Computed values

ScF3 (bulk) (Pm-3m), etch reaction ScF3(s) + NH3(g) → ScF3(NH3)(g)
functional: ωB97M-V//r2SCAN+rVV10
remark: only r2SCAN+rVV10 has a lab check's verdict
overall reaction energy per atom removed: 2.30 eV

LaF3(0001), reaction La* + 3 F* + 2 Sn(acac)2(g) → La vacancy + LaF(acac)2(g) + 2 SnF(acac)(g) at a top La atom (originally bonded to 9 F), 1.33 nm² cell
functional: HSE06-D3(BJ)//r2SCAN+rVV10
remark: r2SCAN+rVV10 missed its lab check on which materials etch
overall reaction energy per atom removed: 4.67 eV

fluorinated β-Ga2O3(010) with 11.6×10¹⁴ F/cm², reaction Ga* + 3 F* + Hacac(g) → Ga vacancy + GaF2(acac)(g) + HF(g) at a top Ga atom (originally bonded to 3 F and 2 O), 1.37 nm² surface cell
functional: r2SCAN+rVV10
remark: this method missed its lab check on which materials etch; the surface is metastable, as it has a lower form
overall reaction energy per atom removed: 3.88 eV

LaCl3(10-10), reaction La* + 3 Cl* + TMEDA(g) → La vacancy + LaCl3(TMEDA)(g) (TMEDA = tetramethylethylenediamine) at a top La atom (originally bonded to 8 Cl), 1.96 nm² surface cell
functional: ωB97M-V//r2SCAN+rVV10
remark: not checked against measurements
overall reaction energy per atom removed: 3.11 eV

MgF2 (bulk) (P42/mnm), etch reaction MgF2(s) + Hacac(g) → MgF(acac)(g) + HF(g)
functional: rev-vdW-DF2//r2SCAN+rVV10
remark: only r2SCAN+rVV10 has a lab check's verdict
overall reaction energy per atom removed: 3.07 eV

clean amorphous Al2O3 surface, reaction Al* + 3 HCl(g) + 2 pyridine(g) → Al vacancy holding 3 H + AlCl3(py)2(g) (py = pyridine) at a top Al atom (originally bonded to 3 O), 1.11 nm² surface cell
functional: HSE06-D3(BJ)//r2SCAN+rVV10
remark: not checked against measurements; one patch of a glass that a learned potential made
overall reaction energy per atom removed: -4.53 eV

(110) surface of molybdenum with one adatom, reaction Mo* + Hhfac(g) → Mo(hfac)(g) + 0.5 H2(g) at the added Mo atom (originally bonded to 4 Mo), 1.75 nm² surface cell
functional: rev-vdW-DF2//r2SCAN+rVV10
remark: not checked against measurements
overall reaction energy per atom removed: 3.54 eV

fluorinated wurtzite ZnO (10-10) surface with an F coverage of 11.9 nm⁻², reaction Zn* + 2 F* + CH3OH(g) → Zn vacancy + ZnF(OCH3)(g) + HF(g) at a top Zn atom (originally bonded to 4 F and 1 O), 1.34 nm² surface cell
functional: HSE06-D3(BJ)//r2SCAN+rVV10
remark: r2SCAN+rVV10 missed its lab check on which materials etch; the surface is metastable, as it has a lower form
overall reaction energy per atom removed: 2.96 eV